Relaxed structures from a DFT study of CoCp(CO)2 adsorbed on Si(100)-(2×1), with one F on each dimer atom

They can include metastable forms and reference structures, such as a clean host or a free molecule. Learned potentials proposed many of the starting structures, and made any amorphous part.

A slab (C7CoF8H21O2Si56), relaxed in r2SCAN+rVV10 with the first 32 atoms held:
95
Lattice="10.8715 0 0 0 10.8715 0 0 0 31" pbc="T T F"
H 0.805 0.805 5.004
H 6.24 0.804 5
H 1.912 1.912 5.004
H 7.35 1.914 5
H 3.523 3.523 5.004
H 8.957 3.522 5
H 4.63 4.63 5.004
H 10.068 4.632 5
H 0.804 6.24 5
H 6.241 6.241 5.004
H 7.348 7.348 5.004
H 1.914 7.35 5
H 3.522 8.957 5
H 8.959 8.959 5.004
H 4.632 10.068 5
H 10.066 10.066 5.004
Si 0 0 5.927
Si 5.436 0 5.927
Si 2.718 2.718 5.927
Si 8.154 2.718 5.927
Si 0 5.436 5.927
Si 5.436 5.436 5.927
Si 2.718 8.154 5.927
Si 8.154 8.154 5.927
Si 4.077 1.359 7.286
Si 9.513 1.359 7.286
Si 1.359 4.077 7.286
Si 6.795 4.077 7.286
Si 4.077 6.795 7.286
Si 9.513 6.795 7.286
Si 1.359 9.513 7.286
Si 6.795 9.513 7.286
Si 8.132 0.02 8.643
Si 5.455 2.696 8.643
Si 10.853 2.737 8.642
Si 8.173 5.417 8.642
Si 2.699 5.454 8.642
Si 0.018 8.135 8.642
Si 5.418 8.175 8.643
Si 2.739 10.853 8.643
Si 1.362 1.362 9.931
Si 4.075 4.073 9.93
Si 6.798 6.798 9.931
Si 9.509 9.511 9.931
Si 6.788 1.353 10.071
Si 9.511 4.075 10.067
Si 1.36 6.796 10.064
Si 4.086 9.521 10.07
Si 5.439 5.433 11.25
Si 10.87 0.002 11.251
Si 2.724 2.713 11.266
Si 8.148 8.16 11.267
Si 2.723 8.159 11.448
Si 5.437 0.001 11.482
Si 8.149 2.713 11.455
Si 0 5.436 11.453
Si 9.564 1.302 12.722
Si 1.412 4.025 12.722
Si 6.737 4.128 12.723
Si 4.134 6.742 12.711
Si 9.461 6.847 12.722
Si 1.308 9.57 12.713
Si 4.022 1.418 12.755
Si 6.853 9.458 12.756
Si 2.196 0.508 13.927
Si 0.494 2.222 13.921
Si 4.926 3.241 13.938
Si 3.215 4.947 13.918
Si 7.657 5.929 13.921
Si 5.942 7.63 13.926
Si 10.384 8.65 13.918
Si 8.678 10.362 13.937
O 5.463 0.026 14.997
F 0.113 2.604 15.432
F 2.831 5.353 15.424
F 8.038 5.549 15.432
F 10.789 8.267 15.424
F 2.509 0.108 15.454
F 5.312 2.926 15.463
F 5.535 7.939 15.451
F 8.365 10.748 15.463
C 5.436 10.842 16.158
H 3.354 8.969 17.157
Co 5.386 10.751 17.846
C 6.638 1.049 18.014
C 3.875 9.385 18.006
O 7.472 1.832 18.113
H 5.57 7.947 18.293
H 2.651 0.327 18.488
C 5.05 8.836 18.612
C 3.495 10.569 18.714
C 5.431 9.71 19.647
C 4.47 10.786 19.709
H 6.303 9.614 20.275
H 4.507 0.749 20.391

A slab (C7CoF8H21O2Si56), relaxed in r2SCAN+rVV10 with the first 32 atoms held:
95
Lattice="10.8715 0 0 0 10.8715 0 0 0 31" pbc="T T F"
H 0.805 0.805 5.004
H 6.24 0.804 5
H 1.912 1.912 5.004
H 7.35 1.914 5
H 3.523 3.523 5.004
H 8.957 3.522 5
H 4.63 4.63 5.004
H 10.068 4.632 5
H 0.804 6.24 5
H 6.241 6.241 5.004
H 7.348 7.348 5.004
H 1.914 7.35 5
H 3.522 8.957 5
H 8.959 8.959 5.004
H 4.632 10.068 5
H 10.066 10.066 5.004
Si 0 0 5.927
Si 5.436 0 5.927
Si 2.718 2.718 5.927
Si 8.154 2.718 5.927
Si 0 5.436 5.927
Si 5.436 5.436 5.927
Si 2.718 8.154 5.927
Si 8.154 8.154 5.927
Si 4.077 1.359 7.286
Si 9.513 1.359 7.286
Si 1.359 4.077 7.286
Si 6.795 4.077 7.286
Si 4.077 6.795 7.286
Si 9.513 6.795 7.286
Si 1.359 9.513 7.286
Si 6.795 9.513 7.286
Si 8.135 0.019 8.643
Si 5.455 2.699 8.643
Si 10.854 2.735 8.642
Si 8.172 5.417 8.642
Si 2.7 5.457 8.644
Si 0.022 8.135 8.644
Si 5.414 8.173 8.643
Si 2.738 10.849 8.643
Si 1.357 1.354 9.931
Si 4.08 4.08 9.932
Si 6.79 6.793 9.929
Si 9.516 9.515 9.932
Si 6.793 1.356 10.067
Si 9.514 4.077 10.063
Si 1.368 6.803 10.071
Si 4.07 9.505 10.072
Si 8.15 8.155 11.249
Si 2.721 2.714 11.25
Si 5.431 5.442 11.267
Si 0.007 10.865 11.268
Si 0.006 5.439 11.448
Si 8.155 2.717 11.453
Si 2.719 8.153 11.484
Si 5.431 10.866 11.455
Si 9.566 1.307 12.722
Si 4.018 1.407 12.723
Si 1.417 4.023 12.713
Si 6.744 4.129 12.721
Si 9.459 6.849 12.709
Si 6.844 9.453 12.722
Si 4.136 6.739 12.758
Si 1.304 9.568 12.759
Si 2.209 0.52 13.941
Si 0.497 2.228 13.921
Si 4.943 3.207 13.919
Si 3.229 4.908 13.926
Si 7.665 5.932 13.919
Si 5.958 7.644 13.941
Si 10.345 8.658 13.923
Si 8.646 10.374 13.919
O 2.733 8.165 15.027
F 0.112 2.638 15.425
F 5.327 2.827 15.429
F 8.072 5.549 15.425
F 10.645 8.249 15.449
F 8.267 10.754 15.43
F 2.598 0.204 15.465
F 2.833 5.212 15.455
F 5.643 8.031 15.465
C 2.645 8.114 16.185
H 0.909 5.865 17.089
Co 2.497 8.026 17.868
C 1.237 6.417 17.956
C 3.595 9.33 18.105
H 10.534 8 18.153
O 4.332 10.199 18.248
H 3.105 5.331 18.546
C 0.568 7.549 18.525
C 2.403 6.127 18.731
C 1.349 7.994 19.608
C 2.489 7.117 19.732
H 1.15 8.854 20.227
H 3.278 7.218 20.46
